formula  space group  system  theory  bond distance r_W–Si (bond with the largest elongation, ε_tensile = 12.5%) [Å]  bond distance r_W–Si (bond with the largest elongation, ε_tensile = 15%) [Å]  bond distance r_W–Si (bond with the largest elongation, ε_tensile = 17.5%) [Å]  bond distance r_W–Si (bond with the largest elongation, ε_tensile = 20%) [Å]  bond distance r_W–Si (bond with the largest elongation, ε_tensile = 22.5%) [Å]  bond distance r_W–Si (bond with the largest elongation, ε_tensile = 25%) [Å]
W5Si3 (pentatungsten trisilicide)  I4/mcm  W5Si3 structure, under uniaxial tensile stress along [100]  r2SCAN meta-GGA  2.858  2.932  3.011  3.093  3.172  3.298